Task: estimate the HSE06 result for PbAg2GeO4 [I222] (at 16 GPa) (remark: doubtful).
Answer: electron effective mass 0.64 m_e

Task: estimate the optB88-vdW result for PdTe [Fm-3m, no. 225] ((001)-plane biaxial strain: +1%).
Answer: lowest optical phonon at the zone centre (negative if imaginary) 121.3 cm⁻¹